Calculated properties

compound; space group; system; method; remark; result; experimental value
Ir2LaYZn; Pmmn, no. 59; at 1.5 GPa; BEEF-vdW; -; density of states within about 0.4 eV of the Fermi level 0.585 states/eV per atom; -
stannite copper cobalt tin sulphide; -; -; PBEsol; not the ground state; "density 4.818 g/cm³; mean distance to the nearest neighbour 2.253 Å; lattice constant a 5.342 Å; lattice constant c 10.46 Å; mean distance from the Co site to its 4 nearest neighbours 2.203 Å"; density 4.56 g/cm³ (tetragonal, calculated from lattice parameters, X-ray), a = 5.402 Å (tetragonal)